DFT results

compound, case, theory, remark, result
amorphous indium-zinc oxide (5:1 In:Zn), "In atom (bonded to 6 O; 3.73 Å from the defect) at an O vacancy holding two H (charge +2; as one H on metal and a hydroxyl; the missing O was bonded to 2 In and 1 Zn; nearest metals Zn at 1.8 Å, In at 2.2 Å, In at 2.5 Å, In at 3.4 Å and In at 3.4 Å)", HSE06 on r2SCAN geometries, "such values missed their lab check, which had only other elements; a learned potential made the glass; the sign means little, as η is near 1", quadrupole coupling C_Q of ¹¹⁵In 177 MHz
amorphous indium-gallium oxide (3:1 In:Ga), "In atom (bonded to 5 O at 2.00 to 2.23 Å), non-defective cell, melt-quench realization 6", HSE06 on r2SCAN geometries, "such values missed their lab check, which had only other elements; a learned potential made the glass", quadrupole coupling C_Q of ¹¹⁵In 254 MHz
amorphous indium-gallium oxide (2:1 In:Ga), "In atom (bonded to 6 O at 2.10 to 2.45 Å), non-defective cell, melt-quench realization 7", r²SCAN, "such values missed their lab check, which had only other elements; a learned potential made the glass", quadrupole coupling C_Q of ¹¹⁵In 221 MHz; field-gradient asymmetry η 0.66
amorphous indium-zinc oxide (2:1 In:Zn), "In atom (bonded to 4 O; 3.05 Å from the defect) at an O vacancy holding two H (charge +2; as one H on metal and a hydroxyl; the missing O was bonded to 4 In; nearest metals In at 1.9 Å, In at 2.0 Å, In at 2.4 Å, In at 2.6 Å and In at 3.3 Å)", HSE06 on r2SCAN geometries, "such values missed their lab check, which had only other elements; a learned potential made the glass; includes a lasting rearrangement of the glass", quadrupole coupling C_Q of ¹¹⁵In -356 MHz